DFT results

Crystal  Symmetry  System  Functional  Remark  Result
orthorhombic PbCaSr  #62  Ga atom occupying a Pb lattice site, 1 in 8  DFT-HSE06  doubtful: it includes the strain energy of another functional's geometry  substitutional energy 1.35 eV
tetragonal Ga6Sr(101) slab  #125  4.8 Å film  HISS  -  calculated band gap 0.00 eV
rhombohedral Ga2IrBa(11-20) slab  #166  12.8 Å film  DFT-PBEsol  -  surface energy per unit area 1.05 J/m²
trigonal Zr2HfC3(10-10) slab  #164  14.2 Å film  DFT-r2SCAN  -  surface energy per unit area 3.93 J/m²
trigonal AgAu  #164  neutral Ar interstitial, 36-atom cell  N12  doubtful  near-Fermi-level density of states (DOS, window half-width ≈ 0.4 eV) 0.304 states/eV per atom
barite-type KBF4(100) slab  -  4.3 Å film  HISS  -  conduction band minimum below the vacuum level 0.84 eV
orthorhombic Si2Se  #63  sheet, 1 layer  DFT-r2SCAN  -  VBM depth below vacuum 4.90 eV
monoclinic ReRh3As4  #6  -  DFT-PBEsol  -  unit cell dimension a 5.656 Å; b-axis length 3.501 Å; unit-cell edge length c 6.209 Å; density 10.73 g/cc; average nearest-neighbor distance 2.444 Å; mean nearest-neighbour (NN) distance of rhenium for a coordination number of 10 2.704 Å
GaNbO4  P2/c  -  r2SCAN+D3(BJ)-ATM  -  formation energy per atom -2.59 eV atom⁻¹
trigonal Cu2LaSrAs2(11-20) slab  #164  4.2 Å film  DFT-HSE06  doubtful: it includes the strain energy of another functional's geometry  surface energy per unit area 1.01 J/m²
orthorhombic GaZn3Hf2  #25  neutral Zn vacancy (next to 1 Ga and 2 Zn), 36-atom cell, from the pure elements  PET-OMat-S (machine-learned potential)  -  energy of formation 1.54 eV
PdCo3  -  (0001) film, about 8 Å thick, with Cu for the outermost Pd  DFT-HSE06  -  calculated band gap 0.00 eV
BaPdGe2  R-3m  (11-20) surface, 4.3 Å film  DFT-HSE06  doubtful  near-Fermi-level density of states (DOS, window half-width ≈ 0.2 eV) 0.374 states/eV per atom
triclinic PtTeSe4  #2  -  r2SCAN+rVV10  -  mean atomic volume 24.7 Å³/atom
TaRu2Ge  -  (100) film, about 8 Å thick (on the ordered crystal's own axes), with Fe for the outermost Ru  DFT (LDA)  -  near-Fermi-level density of states (DOS, window half-width ≈ 0.2 eV) 0.842 states/eV per atom; near-E_F spin polarization -42.00 %; maximum atom-resolved spin moment 1.449 μ_B
rhombohedral Sn2RbKO3  #166  -  DFT-PBEsol  -  orientationally averaged effective hole mass (harmonic average) 0.183 m0